DFT results

ωB97X-D3(BJ) gives gaseous Ti(CH2tBu)Cl3 (name: trichloro(neopentyl)titanium) a Ti–C interatomic distance (central atom to ligand) of 2.013 angstrom, a Ti–Cl interatomic distance (central atom to ligand) of 2.177 angstrom, a smallest C–Ti–Cl bond angle of 103 deg, a widest angle at titanium between Ti–C and Ti–Cl bonds of 109 deg, a smallest Cl–Ti–Cl bond angle of 112 deg and a widest Cl–Ti–Cl angle of 113 deg.